Calculated properties

Crystal  Symmetry  Case  Theory  Result
WGeSi (001)  Cmcm  11.5 Å thin film  PW91  electronic density of states near the Fermi level (within about 0.2 eV) 0.586 states/eV per atom
ordered Ga$_{0.75}$Al$_{0.25}$Sb (010)  Cm  10.8 Å thin film  PBE+D4  electron affinity χ 4.05 eV